HSE06 on r²SCAN geometries predicts that an O atom (bonded to 3 In; 3.95 Å from the defect) at an O vacancy (charge 0; the missing O was bonded to 2 In and 1 Ga; nearest metals Ga at 1.9 Å, In at 1.9 Å, In at 2.4 Å, Zn at 3.3 Å and Zn at 3.4 Å) in low-density non-crystalline InGaZnO4 (mass density 4.75 g/cm³) (remark: such values missed their lab check; a learned potential made the glass; the structure isn't a minimum in HSE06) has a nuclear quadrupole coupling constant C_Q of ¹⁷O of 5.67 MHz.